DFT results

With SevenNet-0 (machine-learned potential), we obtain for Ge1 Ni1 Ru1 Si1 (P21, no. 4) a ΔH_f of -0.46 eV/atom.

With PBEsol+D3, we obtain for wurtzite HgTe a ΔH_f of -0.08 eV/atom. Measurements on HgTe (F-43m) find a formation enthalpy of -33.9 kJ/mol, or -0.176 eV/atom (298 K).